DFT results

We ran r²SCAN+U on In$_{2}$MoO$_{6}$ (P4$_{2}$/mnm) and found that its E$_{form}$ is -1.87 eV per atom. When MgGeP2 (I-42d) is calculated with DFT-r2SCAN, the E$_{form}$ is -0.40 eV per atom. When Al$_{5}$As$_{3}$Se$_{3}$ (Pmm2) is calculated with DFT-r2SCAN, the E$_{form}$ is -0.79 eV per atom. We ran DFT-HSE06 on calcite-type InBO3 (R-3c) and found that its E$_{form}$ is -2.14 eV per atom. We ran DFT-r2SCAN on Zr$_{3}$N$_{4}$ (Pnma) and found that its E$_{form}$ is -1.74 eV per atom. We ran r²SCAN+U+rVV10 on In$_{2}$V$_{2}$O$_{7}$ (Pnma) and found that its E$_{form}$ is -2.19 eV per atom. When ZnAlON (Pca2$_{1}$) is calculated with DFT-r2SCAN, the E$_{form}$ is -1.69 eV per atom. When FeIrO$_{4}$ (I4$_{1}$md) is calculated with r²SCANh, the E$_{form}$ is -1.20 eV per atom. When KPd$_{4}$F$_{12}$ (Im$\bar{3}$) is calculated with DFT-r2SCAN, the E$_{form}$ is -1.64 eV per atom. We ran DFT-r2SCAN on Sc$_{2}$SbTe (P6$_{3}$/mmc) and found that its E$_{form}$ is -1.27 eV per atom. When Sr$_{2}$Cu$_{2}$ZrSe$_{5}$ (C2/m) is calculated with DFT-HSE06, the E$_{form}$ is -1.46 eV per atom. We ran DFT-r2SCAN on MgHf$_{3}$N$_{4}$ (Pm$\bar{3}$m) and found that its E$_{form}$ is -1.83 eV per atom.